formula & system & method & remark & distance between Cl and its nearest neighbor Ti in the +1 charge state [Å] & magnitude of the Cl displacement from its lattice site for defect charge +1 [Å] \\
\hline
tetragonal TiBaO$_{3}$ & Cl$_{\mathrm{O}}$, lattice site of multiplicity 1 and Wyckoff letter b, bonded to 2 Ti, bond lengths averaging 2.05 Å & r²SCAN & the perfect host is probably unstable at 0 K & 2.37 & 0.07 \\